PdMnFe2 (Fm-3m, no. 225), at 10 GPa / LDA / magnetization M 1.34 Bohr magnetons per atom